Formula  Space group  System  Functional  Result
Mg2Co3Ni3C2  P-4m2  +3% biaxial strain in the (001) plane, other dimensions held  LDA  ⟨dNN⟩ 2.041 Å; minimum first-shell distance around Ni 1.868 Å; longest Ni–X distance (X = first-shell neighbor) 1.910 Å
orthorhombic PtSi  Pnma  -2.25% biaxial strain in the (010) plane, other dimensions held  r2SCAN  ⟨dNN⟩ 2.400 Å; minimum first-shell distance around Pt 2.400 Å; longest Pt–X distance (X = first-shell neighbor) 2.872 Å